Within HSE06+D3(BJ), a P substitutional on Se (site 6 of 9) in Ti2Sn3SSe9 [P1] (1 in 18) is found to have a density of states within about 0.4 eV of the Fermi level of 0.230 states/eV per atom.
CrAl3 [I4/mmm] was studied in DFT-HSE06, where its density of states within about 0.4 eV of the Fermi level equals 0.217 states/eV per atom and its largest spin moment on one atom equals 3.464 μB.
Within HSEsol+SOC, LaOs2Cu2C [P4/mmm] is found to have a density of states within about 0.4 eV of the Fermi level of 0.479 states/eV per atom.
Neutral H at an interstitial site in TiCoNi2Al4 [P4/mmm] (32-atom cell) was studied in DFT-PBEsol, where its density of states within about 0.4 eV of the Fermi level equals 0.549 states/eV per atom.
Within GAM, an Al substitutional on Mg in Mg2WPd9 [P4/mmm] (1 in 8) is found to have a density of states within about 0.4 eV of the Fermi level of 0.618 states/eV per atom.
A N substitutional on C (site 3 of 6) in Sn3Si5C6Ge2 [R3m] (16.7% N) was studied in v2-sregTM, where its density of states within about 0.4 eV of the Fermi level equals 0.212 states/eV per atom.
Ti5Rh3 [P63/mcm] was studied in optPBE-vdW, where its density of states within about 0.4 eV of the Fermi level equals 1.234 states/eV per atom.
A Hf substitutional on Zr (site 1 of 2) in MgZr6Sn [P-6m2] (1 in 18) was studied in DFT-HSE06, where its density of states within about 0.4 eV of the Fermi level equals 0.599 states/eV per atom.